## In4AlS6 (space group Cc)
r2SCAN+rVV10 results
⟨q_Bader⟩(In): 1.08 e
⟨q_Bader⟩(Al): 2.34 e
⟨q_Bader⟩(S): -1.11 e

## monoclinic HgCd2O2Cl2 (space group C2/m)
DFT (r2SCAN) results
⟨q_Bader⟩(Hg): 0.93 e
⟨q_Bader⟩(Cd): 1.28 e
⟨q_Bader⟩(O): -1.10 e
⟨q_Bader⟩(Cl): -0.64 e

## hexagonal Ti6BBi2 (space group P-62m)
DFT (r2SCAN) results
⟨q_Bader⟩(Ti): 0.92 e
⟨q_Bader⟩(B): -2.26 e
⟨q_Bader⟩(Bi): -1.62 e

## tetragonal SmAuSb2 (samarium gold antimonide) (space group P4/nmm)
r2SCAN+rVV10 results
⟨q_Bader⟩(Sm): 1.54 e
⟨q_Bader⟩(Au): -0.58 e
⟨q_Bader⟩(Sb): -0.48 e

## monoclinic Na2HgPdF8 (sodium mercury palladium fluoride) (space group P2/m)
DFT (r2SCAN) results
⟨q_Bader⟩(Na): 0.92 e
⟨q_Bader⟩(Hg): 1.30 e
⟨q_Bader⟩(Pd): 1.92 e
⟨q_Bader⟩(F): -0.63 e

## K4(O2)F6 (space group P-1)
DFT (r2SCAN) results
⟨q_Bader⟩(K): 0.89 e
⟨q_Bader⟩(O): 0.30 e
⟨q_Bader⟩(F): -0.69 e

## HfNbMn4 (space group P-3m1)
DFT (r2SCAN) results
⟨q_Bader⟩(Hf): 1.20 e
⟨q_Bader⟩(Nb): 0.54 e
⟨q_Bader⟩(Mn): -0.44 e

## monoclinic FrHg3F7 (francium mercury fluoride) (space group C2/m)
DFT (r2SCAN) results
⟨q_Bader⟩(Fr): 0.96 e
⟨q_Bader⟩(Hg): 1.32 e
⟨q_Bader⟩(F): -0.70 e